DFT results

Formula & Case & Method & Remark & Potential energy referenced to the undisturbed surface and a distant projectile [eV] \\
\hline
GaN(0001), with three Cl for every four top Ga atoms & one impact of a neutral 25 eV Ne atom, incident along the normal, on a line that passes 1.42 Å from Cl 1.8 Å above the top and 0.16 Å from Ga 0.1 Å below the top, slab at 0 K, at the moment of the greatest force on the projectile & RPBE on r2SCAN geometries & not checked against measurements; one trajectory, not a mean & 11.07 \\
single layer of MoS$_{2}$ & one impact of a neutral 15 eV Ar atom, incident along the normal, aimed at a point 0.1 Å from the middle of the widest gap between the top atoms, on a line that passes 1.73 Å from S at the top and 1.87 Å from S at the top, slab at 0 K, at the moment of the greatest force on the projectile & RPBE on r2SCAN geometries & not checked against measurements; one trajectory, not a mean & 8.90 \\
(100)-oriented Si slab with a 2×1 reconstruction and every dimer atom singly terminated by H & one impact of a neutral 25 eV Ar atom, incident along the normal, aimed at a point 0.1 Å from the middle of the widest gap between the top atoms, on a line that passes 1.91 Å from Si 1.2 Å below the top and 0.15 Å from Si 2.5 Å below the top, slab at 0 K, at the moment of the greatest force on the projectile & PBEsol on r2SCAN geometries & not checked against measurements; one trajectory, not a mean & 12.86 \\
bare W(110) surface & one impact of a neutral 15 eV Ar atom, incident perpendicular to a 0 K slab, targeted 0.1 Å from the uppermost W atom, undeflected path passing 0.10 Å from a top W atom and 1.48 Å from one 2.1 Å below the top, at the instant of peak force on the projectile & DFT (r2SCAN) & not checked against measurements; one trajectory, not a mean & 13.02 \\
initially bare Cu(111), after adding 9.1 Cl per nm² & one impact of a neutral 25 eV Ar atom, incident along the normal, on a line that passes 0.30 Å from Cu 0.5 Å below the top and 1.30 Å from Cu 2.5 Å below the top, slab at 0 K, at the moment of the greatest force on the projectile & r2SCAN+rVV10 on r2SCAN geometries & not checked against measurements; one trajectory, not a mean & 15.97 \\
fluorinated m-HfO$_{2}$(-111) slab with F coverage of 18.3 nm⁻² & one impact of a neutral 15 eV Ar atom, incident along the normal, aimed at a point 0.1 Å from the middle of the widest gap between the top atoms, on a line that passes 1.73 Å from F 1.0 Å above the top and 1.85 Å from F 0.3 Å above the top, slab at 0 K, at the moment of the greatest force on the projectile & RPBE on r2SCAN geometries & not checked against measurements; one trajectory, not a mean & 11.81 \\
graphite(0001) surface & one impact of a neutral 5 eV Ar atom, 60° off-normal incidence, aimed along a line 1.42 Å from one top-layer C atom and 1.17 Å from another, substrate temperature 0 K, at the instant of maximum force on the projectile & RPBE on r2SCAN geometries & not checked against measurements; one trajectory, not a mean & 1.17 \\
amorphous SiO2 with 4.1 Si-CH3 per nm² & one impact of a neutral 25 eV Ar atom, incident along the normal, aimed at a point 0.1 Å from the highest Si atom, on a line that passes 1.28 Å from H 1.7 Å above the top and 1.40 Å from C 0.8 Å above the top, slab at 0 K, at the moment of the greatest force on the projectile & r2SCAN+rVV10 on r2SCAN geometries & not checked against measurements; one trajectory, not a mean; a learned potential made the glass & 13.00 \\
bare Pt(111) surface & one impact of a neutral 6.8 eV Xe atom, 30° off-normal incidence, aimed along a line 1.75 Å from one top-layer Pt atom and 1.50 Å from another, substrate temperature 0 K, at the instant of maximum force on the projectile & PBEsol on r2SCAN geometries & not checked against measurements; one trajectory, not a mean & 2.01 \\
bare Mo(110) surface & one impact of a neutral 5 eV H atom, incident along the normal, on a line that passes 0.87 Å from Mo at the top and 0.84 Å from Mo 2.1 Å below the top, slab at 0 K, at the moment of the greatest force on the projectile & r2SCAN+rVV10 on r2SCAN geometries & not checked against measurements; one trajectory, not a mean; leaves out the loss to the electrons, which may be larger & 1.10 \\
bare Ru(0001) surface & one impact of a neutral 25 eV Cl atom, incident perpendicular to a 0 K slab, targeted 0.1 Å from the uppermost Ru atom, undeflected path passing 0.10 Å from a top Ru atom and 1.48 Å from one 2.0 Å below the top, at the instant of peak force on the projectile & RPBE on r2SCAN geometries & not checked against measurements; one trajectory, not a mean & 19.25 \\